Simulation summary

With r²SCAN, we obtain for ScIn₂AlN₄ (Amm2) (under 12 GPa pressure) a calculated band gap of 1.91 eV. In experiments on SbSBr (SbSI type, Pnma), the band gap is 2.22 eV. With vdW-DF2, we obtain for SbSBr (C2/m) a calculated band gap of 1.26 eV.